Computed values

PBEsol, on the structure from r²SCAN+U run on TlCrCl3 (C2/c) finished: electronic part of the relative permittivity from the PBEsol functional = 4.78
PBEsol, on the structure from r²SCAN+rVV10 run on WNBr3 (Pmc21) finished: electronic part of the relative permittivity from the PBEsol functional = 6.31
PBEsol, on the structure from r²SCAN+rVV10 run on Hg3 Li2 S4 (P1̄) finished: electronic part of the relative permittivity from the PBEsol functional = 6.88